{"formula": "hydroxylated monoclinic HfO2(-111), with 2.3 terminal OH, 2.3 bridging OH and 2.3 H2O per nm²", "case": "N atom (in C6H19HfN3; bonded to 2 C and Hf, and to Hf of the surface) of reacted Hf(NMe2)4 (split into C6H19HfN3 (with H from the slab, on Hf and O) and C2H7N (with H from the slab, with no bond to the surface)), coverage 0.76 per nm²", "xc": "PBEsol ΔSCF on r2SCAN+rVV10 geometries", "remark": "not checked against measurements; other products may be lower", "N 1s BE shift from N attached to 2 C and one Hf in TDMAHf vapor [eV]": -0.17}